First-principles data

Compound; Symmetry; Case; Functional; Remark; Result; experimental value
MnPt; Pmma; -; HSE06 hybrid DFT; "not the ground state; doubtful"; "density of states within about 0.2 eV of the Fermi level 0.297 states/eV per atom; spin polarisation near the Fermi level -19.80 %; largest spin moment on one atom 4.374 μB"; MnPt (ordered): ordered moment 4.3 μB (for Mn, neutron diffraction)
RhB2; Pmmn; -; rMS-RPBEl; -; volume 9.2 Å³/atom; -
CsGdO2; P63/mmc; -; DFT (PBEsol); without LO-TO splitting; top optical phonon 447 cm-1; -
GaAl2As2Sb; I-4m2; at 3 GPa; DFT-LDA; -; theoretical band gap 0.96 eV; -
GaNaSi; P6_3/mmc; -; DFT (PBEsol); doubtful; static permittivity 41.1; -
NbTa5N6; Imm2; -; DFT-LDA; -; density of states within about 0.4 eV of the Fermi level 0.134 states/eV per atom; -
Sc2Zn3O6; R3m; -; PET-OMat-S (machine-learned potential); -; volume 12.6 Å³/atom; -
AgCaSrSb; F-43m; -; PET-OMAD-S (machine-learned potential); -; "shear modulus (Hill average) 23.37 GPa; Young's modulus (Hill average) 58.28 GPa; elastic constant C11 74.28 GPa; elastic constant C12 20.42 GPa; elastic constant C44 21.26 GPa; Poisson's ratio (Hill average) 0.247"; -